Computed values

| compound | symmetry | case | functional | remark | result |
|---|---|---|---|---|---|
| Cd5Se4Te | R-3m | - | HISS | - | N(E) within ~0.2 eV of EF 0.071 states/eV per atom |
| HfCuZn | Immm | - | r2SCAN meta-GGA | - | N(E) within ~0.2 eV of EF 0.693 states/eV per atom; Drude ħω_p (rms average over x, y and z) 5.383 eV; direction-averaged resistivity scaling figure of merit (ρ0λ) 8.844 10⁻¹⁶ Ω m² |
| Sc6Ga2O | Fm-3m | - | BLYP | doubtful: the average over energy may be far from the value at the Fermi level itself, and can even change the other way | N(E) within ~0.2 eV of EF 1.074 states/eV per atom |
| YScPdPt | Amm2 | on the lattice of YScPdCu | optB88-vdW | - | N(E) within ~0.2 eV of EF 0.720 states/eV per atom; Fermi-surface average of vF 4.042 10⁵ m/s |
| CdRh2In | Fm-3m | - | mBEEF | - | N(E) within ~0.2 eV of EF 0.348 states/eV per atom; Fermi-surface average of vF 6.468 10⁵ m/s |
| LaIn3 | I4/mmm | - | DFT-LDA | - | N(E) within ~0.2 eV of EF 0.704 states/eV per atom; Fermi-surface average of vF 5.556 10⁵ m/s |
| L12 TiPd3 | - | +2% biaxial strain parallel to (001), zero out-of-plane strain | HSE06 hybrid DFT | - | N(E) within ~0.2 eV of EF 0.331 states/eV per atom; Fermi-surface average of vF 2.990 10⁵ m/s; E(ε) − E(0) 15.10 meV/atom; mean in-plane stress σ∥ (positive = tensile) 7.817 GPa |
| NbTaW2Si2 | Fmm2 | constrained to the HfTaW2Si2 lattice | HSE06 hybrid DFT | - | N(E) within ~0.2 eV of EF 0.560 states/eV per atom |
| Sb3AlN3P | P3m1 | constrained to the In3AlN3P lattice | HSE06 hybrid DFT | - | N(E) within ~0.2 eV of EF 0.259 states/eV per atom |
| HfPd6Zn | P4/mmm | biaxial ε∥ = +1.5%, (001) plane | DFT-LDA | - | N(E) within ~0.2 eV of EF 0.780 states/eV per atom; E(ε) − E(0) 3.115 meV/atom; mean in-plane stress σ∥ (positive = tensile) 2.413 GPa |
| Y2In | P63/mmc | +1.2% [1-100] uniaxial strain | HSE06 hybrid DFT | - | N(E) within ~0.2 eV of EF 1.046 states/eV per atom; E(ε) − E(0) 0.556 meV/atom; uniaxial stress (tension positive) 0.542 GPa |
| LaYCo | Immm | at 8 GPa | DFT (PBEsol) | doubtful: the average over energy may be far from the value at the Fermi level itself, and can even change the other way | N(E) within ~0.2 eV of EF 0.906 states/eV per atom |